Crystal  Symmetry  Theory  Result
rubidium sodium cerium chloride Rb<sub>2</sub>NaCeCl<sub>6</sub>  Fm-3m  r2SCAN+U  magnetic moment on the cerium atom 0.99 μB
Fe5Al  C2/m  DFT-r2SCAN  magnetic moment on the aluminum atom -0.15 μB
rubidium technetium oxide Rb<sub>5</sub>Tc<sub>2</sub>O<sub>6</sub>  C2/c  DFT-r2SCAN  magnetic moment on the technetium atom 0.24 μB
iron thorium iodide FeThI  P-3m1  r2SCAN+rVV10  magnetic moment on the iron atom 2.28 μB; magnetic moment on the thorium atom -0.36 μB
platinum zirconium chloride PtZr<sub>6</sub>Cl<sub>15</sub>  Im-3m  r2SCAN+rVV10  magnetic moment on the platinum atom 0.06 μB; magnetic moment on the zirconium atom 0.09 μB
Ta-Co-Rh compound TaCo<sub>4</sub>Rh  F-43m  DFT-r2SCAN  magnetic moment on the tantalum atom -0.34 μB; magnetic moment on the cobalt atom 1.89 μB; magnetic moment on the rhodium atom 0.57 μB
lead indium plutonium bromide Pb<sub>2</sub>InPuBr<sub>8</sub>  P2/m  r2SCAN+rVV10  magnetic moment on the plutonium atom 4.81 μB
potassium tetrafluorocuprate(II)  I4/mmm  DFT-r2SCAN  magnetic moment on the copper atom 0.77 μB
uranium plutonium chloride UPu<sub>2</sub>Cl<sub>8</sub>  C2/m  r2SCAN+rVV10  magnetic moment on the uranium atom -2.74 μB; magnetic moment on the plutonium atom 5.11 μB
K3Pd2O4  Cmcm  DFT-r2SCAN  magnetic moment on the oxygen atom 0.12 μB
nickel vanadium selenide Ni<sub>3</sub>VSe<sub>4</sub>  P-43m  DFT-r2SCAN  magnetic moment on the nickel atom 0.72 μB; magnetic moment on the vanadium atom 0.10 μB; magnetic moment on the selenium atom 0.08 μB
Ti-Mn-Co compound Ti<sub>6</sub>Mn<sub>5</sub>Co  Immm  DFT-r2SCAN  magnetic moment on the cobalt atom 0.98 μB
Fe-Pt compound Fe<sub>4</sub>Pt<sub>5</sub>  I4/mmm  DFT-r2SCAN  magnetic moment on the iron atom 3.34 μB
CrTa3Se6  P6322  DFT-r2SCAN  magnetic moment on the chromium atom 3.19 μB
Ce<sub>4</sub>TiO<sub>4</sub>Te<sub>4</sub>  C2/m  DFT-r2SCAN  magnetic moment on the titanium atom 0.25 μB
RaPuCl6  R-3  r2SCAN+U  magnetic moment on the plutonium atom 3.87 μB